## Cu$_{2}$MgGeSeTe$_{3}$ (Cm)
r2SCAN results
density: 5.293 g/cm3
average nearest-neighbor distance ⟨d$_{NN}$⟩: 2.504 Å
lattice parameter a: 8.565 Å
cell parameter along the b axis: 8.571 Å
c: 7.227 Å
β angle of the conventional unit cell: 125.8 °

## HgPb$_{2}$O$_{2}$I$_{2}$ (C2/m)
rVV10 results
incompressibility: 36 GPa

## In$_{2}$Ni$_{2}$Co (P3m1)
r2SCAN results
remark: doubtful
softest optical mode frequency at q = 0 (negative if unstable): 109.8 1/cm

## Ru$_{2}$WGe (P4/mmm)
PBEsol results
directionally averaged resistivity–mean free path product: 7.538 10⁻¹⁶ Ω m²
ρ$_{0λ}$ within the basal plane: 6.709 10⁻¹⁶ Ω m²
(ρλ)_c: 10.01 10⁻¹⁶ Ω m²
ν (Hill average): 0.316
polycrystalline longitudinal sound velocity: 5.727 km/s
transverse sound velocity v$_{t}$ of the polycrystalline aggregate: 2.972 km/s

## IrNaTe$_{2}$ (P6$_{3}$/mmc)
MACE-MPA-0+D3(BJ) (machine-learned potential) results
volume: 24.9 A^3/atom

## ZrSrGe$_{2}$O$_{7}$ (C2)
optB88-vdW results
electron effective mass m*: 0.48 m_e

## CaV2O6 (C2/m), +1% uniaxial strain along [001]
TPSSh results
computed lowest direct band-gap energy E$_{dir}$: 3.932 eV

## AuPdTi$_{2}$La (I4mm)
r2SCAN results
softest optical mode frequency at q = 0 (negative if unstable): 94.17 1/cm

## GaPdLaN (P4/nmm)
r2SCAN results
formation enthalpy: -1.07 eV/atom

## La$_{2}$NCl (R$\bar{3}$m), lattice parameters set to La$_{2}$CCl values
r2SCAN results
electronic density of states near the Fermi level (within about 0.2 eV): 0.286 states/eV per atom
average electron speed at the Fermi level: 3.598 10⁵ m/s
orientationally averaged unscreened plasma frequency: 2.079 eV
ħω_p,ab: 2.513 eV
directionally averaged resistivity–mean free path product: 49.51 10⁻¹⁶ Ω m²
ρ$_{0λ}$ within the basal plane: 34.75 10⁻¹⁶ Ω m²

## AgBS$_{2}$ (I$\bar{4}$2d), under biaxial strain of -3% in the (001) plane, other dimensions fixed
r2SCAN results
energy difference ΔE with respect to the unstrained lattice: 23.36 meV per atom
average in-plane normal stress (+ tensile, − compressive): -8.152 GPa

## SnIn$_{2}$ZnN$_{4}$ (I$\bar{4}$)
PET-OMAD-S (machine-learned potential) results
incompressibility: 136 GPa